First-principles data

Within DFT (PBEsol), a (010)-oriented ZrTiN surface [Pmmn] (film 10.3 angstroms in thickness) is found to have an E_vac − E_F of 3.3 eV.